We ran PBEsol on Sc3S4 (I4/mmm) and found that its computed Eg is 0.00 eV.